{"compound": "LiMoSO", "space_group": "R3m", "system": "at 10 GPa", "method": "PBEsol", "calculated band gap [eV]": 0.00}
{"compound": "HfV3C4", "space_group": "C2/m", "system": "on the lattice of HfTi3C4", "method": "r2SCAN", "density of states within about 0.2 eV of the Fermi level [states/eV per atom]": 0.557}
{"compound": "FeCo", "space_group": "R-3m", "system": "with the lattice vectors of IrCo", "method": "TPSS", "density of states within about 0.2 eV of the Fermi level [states/eV per atom]": 1.068, "mean Fermi velocity [10⁵ m/s]": 2.838, "spin polarisation near the Fermi level [%]": -71.45, "largest spin moment on one atom [μB]": 2.738, "observed": "unstrained FeCo (Pm-3m): ordered moment = 2.8 μB (for Fe, ordered alloy, approximate, neutron diffraction and magnetization)"}
{"compound": "SrPbHfTiO6", "space_group": "I-4", "system": "under biaxial strain of +2% in the (100) plane", "method": "PBEsol", "mean electron effective mass [m_e]": 0.94}